DFT results

Within rev-vdW-DF2//r2SCAN+rVV10, a neutral S atom on Si's site in clean Si(001)-(2×1) with a top layer of As (surface supercell of 2.36 nm²) (remark: r2SCAN+rVV10 missed its lab check; may include the trapping of the dopant's carrier) is found to have a segregation energy from the ninth atomic layer to the fourth atomic layer (under a dimer row) (negative if favourable) of 0.07 eV and a segregation energy from the ninth atomic layer to the sixth atomic layer (negative if favourable) of -0.01 eV.